First-principles data

Task: estimate the GGA-PBEsol result for the band of the symmetric C-H stretch of CH3 bonded to C (mixed with the antisymmetric C-H stretch of CH2 bonded to two C; one mode per cell) at the reacting site after the step O-H* + Ru(EtCp)2 → O-Ru(EtCp)* + EtCpH on hydroxylated α-Al₂O₃(0001) surface with 15.3 bridging OH groups per nm² (simulation cell of 1.4 nm²) (remark: not checked against measurements; the product may have lower forms).
Answer: infrared intensity per cell for polarization perpendicular to the surface 13 km/mol

Q: What does G0W0@ωB97X-D3(BJ)//ωB97X-D3(BJ) give for gaseous IrF5 (name: iridium pentafluoride) (remark: not checked against measurements)?
A: The binding energy of occupied level 13 counted down from the HOMO, degenerate levels counted once is 18.1 eV, the binding energy of occupied level 14 counted down from the HOMO, degenerate levels counted once is 18.6 eV, the binding energy of occupied level 15 counted down from the HOMO, degenerate levels counted once is 18.9 eV, the binding energy of occupied level 16 counted down from the HOMO, degenerate levels counted once is 19.4 eV, the binding energy of occupied level 17 counted down from the HOMO, degenerate levels counted once is 19.6 eV and the binding energy of occupied level 18 counted down from the HOMO, degenerate levels counted once is 20.0 eV.

Task: estimate the r2SCAN+rVV10 result for the reaction Hf* + 4 F* + Htfac(g) → Hf vacancy + HfF3(tfac)(g) + HF(g) (tfac = trifluoroacetylacetonate) at a top Hf atom (originally bonded to 6 F; already out on the surface, 6.3 Å from its lattice site) on fluorinated monoclinic HfO2(-111), with 18.3 F per nm² (in a rebuilt form of the surface, 1.31 nm² cell) (remark: this method missed its lab check on which materials etch; the surface has many rebuilt forms, and lower ones may exist; the surface is metastable, as it has a lower form).
Answer: overall ΔE per removed atom 2.41 eV

Task: estimate the r2SCAN+rVV10//rev-vdW-DF2 result for the reaction Al(C2H5)3Cl* + TiCpCl2* → Ti(C2H5)CpCl2* + Al(C2H5)2Cl* on Al-terminated Al3Ti(110) (remark: this method puts whole depositions too far uphill; may include the slab's own magnetism; a bond is so stretched that an adsorbate may be little more than its pieces).
Answer: energy change of the surface reaction, each species adsorbed on its own 0.50 eV

Task: estimate the transition-state theory on rev-vdW-DF2//r2SCAN+rVV10 result for the reaction Si-H* + SiH2(NMe2)2 → Si-SiH2(NMe2)* + HNMe2 (ligand exchange on a hydrogen-ended surface) on H-terminated Si(100)-(2×1) with one H per dimer atom (simulation cell of area 1.18 nm²) (remark: not checked against measurements; a higher saddle may lie on the way).
Answer: log10 of the rate constant (s⁻¹) for reaction from the adsorbed state at 100 °C -1.9, log10 of the rate constant (s⁻¹) for reaction from the adsorbed state at 200 °C 1.1, log10 of the rate constant (s⁻¹) for reaction from the adsorbed state at 300 °C 3.0 and log10 of the rate constant (s⁻¹) for reaction from the adsorbed state at 400 °C 4.4

Q: What does r2SCAN+rVV10 give for a single B atom on free-standing monolayer 1H-WSe₂ with two Se vacancies, one per face, as close together as possible (at the saddle point for passage through the sheet) (remark: bonds of the sheet break open)?
A: The distance from the centre plane of the sheet is 0.00 Å, the net atomic charge of B from Bader analysis is -0.72 e, the PAW-sphere magnetic moment of B is 0.04 μ_B, the minimum B(guest)–W(sheet) distance is 2.00 Å, the maximum atomic displacement Δr_max within the membrane is 0.45 Å and the membrane deformation energy is 2.19 eV.

Task: estimate the r2SCAN ΔSCF on r2SCAN+rVV10 geometries result for a surface O atom (bonded to H and Zn, and to In of the adsorbate; 0.4 Å above the adsorbate-free surface's top heavy atom) beside the adsorbed product of the step O-H* + O-InMe2* → (O)2InMe* + CH4 (earlier: InMe3 binds at O-H and loses Me as CH4) on hydroxylated w-ZnO(0001) with a bridging OH coverage of 5.6 nm⁻² (θ = 0.92 nm⁻²) (remark: its lab check passed, but had no case like this; the slab has an unscreened polarization field; the product may have lower forms).
Answer: final-state term of ΔE_B(O 1s) relative to the substrate peak 0.89 eV

Task: estimate the HSE06 on r2SCAN+rVV10 geometries result for (Si, C)-codoped rock-salt Al₀.₇₅Sc₀.₂₅N with 4.17% of the cations replaced by Si and 4.17% of the anions by C (relaxed lattice parameters and positions (zero stress), one Al₃₄Sc₁₂Si₂C₂N₄₆ SQS, no configurational averaging) (remark: this method missed its lab check).
Answer: calculated bandgap energy (counting any defect levels) 2.67 eV